{"compound": "Rh", "space_group": "#225", "system": "freestanding 0.38-nm-thick (100)-oriented thin film, 2-atomic-layer-thick film", "method": "RPBE on rescaled r2SCAN geometries", "remark": "functionals differ widely on its moments", "largest local magnetic moment on any atom [μB]": 0.41, "summed site magnetic moments Σm_i per 2-atom cell [μB]": 0.82}
{"compound": "clean Si(001)-2×1, strained by −3.0% in its plane", "system": "neutral Ge atom on Si's site, 2.22 nm² cell", "method": "r2SCAN+rVV10", "remark": "this method missed its lab check", "E_seg, 9th → 6th layer (negative if favorable) [eV]": 0.00}
{"compound": "clean Mo(110) surface", "system": "Cl atom (bonded to 3 Mo of the surface) of adsorbed atomic Cl, θ = 0.89 nm⁻²", "method": "r2SCAN+rVV10", "smallest r(Cl–Mo) to a substrate atom [Å]": 2.50, "d_max(Cl–Mo) to the surface [Å]": 2.57, "height above the topmost non-hydrogen atom of the adsorbate-free surface [Å]": 1.9}
{"compound": "gas-phase dissociative electron attachment e⁻ + SnMe2(NMe2) → SnMe(NMe2)⁻ + CH3", "method": "PBE0-D3(BJ)//ωB97X-D3(BJ)", "remark": "not checked against measurements", "thermochemical threshold Eth(0 K) [eV]": 0.77}
{"compound": "gas-phase reaction Si(CH3)3(OC(CH3)(CHC(CH3)(O))) → Hacac + Si(CH2)(CH3)2", "system": "Hacac: acetylacetone (enol)", "method": "r2SCAN+rVV10//PBE0-D3(BJ)", "remark": "the same calculation in ωB97M-V missed its lab check on main-group barriers", "activation enthalpy at 298 K (one step) [kJ/mol]": 289.7}
{"compound": "the reaction Ir(acac)(CO)2* → Ir(acac)(CO)* + CO* on Si-terminated IrSi(011) (axes b < a < c)", "system": "acac: acetylacetonate", "method": "optB88-vdW//rev-vdW-DF2", "remark": "this method puts whole depositions too far uphill", "reaction energy with each species adsorbed separately [eV]": -0.87}
{"compound": "clean RuAl(110) surface", "system": "O atom (in CO; bonded to C; one of 2 alike) of reacted dicobalt hexacarbonyl tert-butylacetylene (split into C10H9Co2O4 (on Al and Ru), 2 × CO (on Ru) and H (on Ru)), θ = 1.00 nm⁻²", "method": "PBEsol ΔSCF on r2SCAN+rVV10 geometries", "remark": "its lab check passed, but had no case like this; other products may be lower", "binding energy Eb of the oxygen 1s level with respect to the Fermi energy after calibration to one experimental line [eV]": 531.70}
{"compound": "bare Ge(100), with buckled dimers (p(2×2))", "system": "etch step PF3(g) → F (on 1 Ge) + PF2 (on 1 Ge) (PF3 breaking its P-F bond), 1.28 nm² cell", "method": "RPBE//r2SCAN+rVV10", "remark": "not checked against measurements; a higher saddle may lie on the way", "reaction barrier measured from the adsorbed initial state [eV]": 0.61, "ΔE‡ measured from the separated reactants [eV]": 0.57, "reverse activation energy [eV]": 0.63}
{"compound": "interstitial hydrogen in amorphous InGaZnO4", "system": "EF at CBM, ½H2 as reference state, 168-atom structure no. 1", "method": "DFT (r2SCAN)", "remark": "a learned potential made the glass; the activation energy is too high, to judge by measurements", "E_f + Em (lowest formation energy, long-range migration barrier), q = +1 [eV]": 0.16}
{"compound": "clean TiN(100) surface", "system": "reaction [C6H6N]* + Ru(tmm)(CO)3 → [C6H6N]Ru(tmm)(CO)2* + CO (Ru(tmm)(CO)3 = tricarbonyl(trimethylenemethane)ruthenium) at a full inhibitor layer of aniline (bound by aniline → C6H6N* + ½ H2; 4.5 per nm²), less one molecule per cell,, 1.78 nm² periodic slab, gas held at 10 Pa", "method": "transition-state theory on optB88-vdW//r2SCAN+rVV10", "remark": "not checked against measurements; an unconfirmed saddle; with estimated vibrations", "log10 of the first-order rate constant for reaction of the adsorbed species, in s⁻¹, at 250 °C": -9.2}
{"compound": "(10-14) CoCl2", "system": "reaction Co(C2H5)* + Cl* → Co vacancy + CoCl(C2H5)(g) at a top Co atom (originally bonded to 5 Cl), 1.49 nm² slab cell", "method": "RPBE//r2SCAN+rVV10", "remark": "not checked against measurements; another spin state is close in energy; its electronic state is in doubt", "desorption energy of the etching product [eV]": 0.99}
{"compound": "fragmentation of the vapor-phase THF complex SnCl2(C4H8O) on electron capture into a SnCl2⁻ ion and a THF molecule", "system": "thf: tetrahydrofuran", "method": "r2SCAN-D4//ωB97X-D3(BJ)", "remark": "not checked against measurements", "thermochemical threshold Eth(0 K) [eV]": -0.78}